Simulation summary

At the DFT-HSE06 level, GaCl2F (space group P63/m) shows a calculated Eg^dir of 5.37 eV.
According to DFT-r2SCAN, monoclinic LuO₄Pa (space group C2/m) has a mass density of 10.34 g/cm³, a formation energy ΔEcp relative to the most competing phases of 6 meV/atom and an atomisation energy per atom of 7.65 eV atom⁻¹.